Computed values

| Compound | Space group | Method | Largest atomic magnetic moment [Bohr magnetons] | Magnetic energy difference ΔE = E_other − EFM (lowest-energy other order) [meV per magnetic atom] |
|---|---|---|---|---|
| UTi₄N₄ | No. 87 | DFT (r2SCAN) | 1.55 | -11 |